{"compound": "a 4-layer stack of H-MoTe2 in AbA BcB CbC BaB stacking", "system": "sites lettered from the bottom, anions in capitals", "method": "HSE06 on r2SCAN+rVV10 geometries", "remark": "not checked against measurements", "contribution of layer 1 from the bottom to the conduction band minimum [%]": 19, "contribution of layer 2 from the bottom to the conduction band minimum [%]": 39, "contribution of layer 3 from the bottom to the conduction band minimum [%]": 34, "contribution of layer 4 from the bottom to the conduction band minimum [%]": 8}